{"compound": "GaSb", "system": "Cl diffusing interstitially, path: the lowest for long-range travel, charge -1", "method": "DFT-PBEsol", "remark": "a rival form or path lies close; not checked against measurements", "migration volume (positive if pressure raises the barrier) [Å³]": -0.3, "slope of the migration barrier with tensile biaxial strain in the (001) plane [meV/%]": 1, "slope of the migration barrier with tensile strain under uniaxial stress along [110] (minimum over orientations) [meV/%]": -47, "slope of the migration barrier with tensile strain under uniaxial stress along [110] (maximum over orientations) [meV/%]": 48}